First-principles data

formula; space group; method; remark; result
Hf2B3Sb; P-3m1; r²SCAN+rVV10; -; net spin moment 0.00 Bohr magnetons per atom
AgNbO₂F₂; Cmmm; r2SCAN meta-GGA; -; net spin moment 0.00 Bohr magnetons per atom
Zn₄As₂Se(110) surface; I4̄2d; r²SCAN+rVV10; perhaps lowered by a distortion; surface energy γ 0.54 J m⁻²
Cu24AsSe9S2; P1; r2SCAN meta-GGA; -; DOS(EF) 0.16 per eV per atom
BaSrZr2O6; Pmc21; HSE06 hybrid DFT; -; "computed minimum direct band gap 5.04 eV; computed energy gap including spin-orbit interaction 4.99 eV"
Ca₂GaAl₃O₈; Pm; r2SCAN meta-GGA; -; "volumetric mass density 4.03 g/cm^3; signed distance to the hull of all other phases (positive above) 8 meV per atom; E_coh 6.00 eV/atom"
MgBe3Te4; I-42m; HSE06 with spin-orbit coupling where it matters, at 300 K; -; density of states effective mass of holes calculated with the HSE06 hybrid functional 0.50 m0
Mg₃Te₂Se; Cc; r²SCAN+rVV10; -; formation energy per atom -1.16 eV/atom
KNbTe2; P21/m; r²SCAN+rVV10; -; average volume per atom 28.1 Å^3/atom
CoNi₃Ge₄; Pm; r2SCAN meta-GGA; -; formation energy per atom -0.22 eV/atom
Ca₇SnNb₈F₄₈; Cm; HSE06 hybrid DFT; -; computed Eg 1.08 eV
Rb₂Co₃Ga₁₃; Pmma; r²SCAN+rVV10; -; compression modulus 57 GPa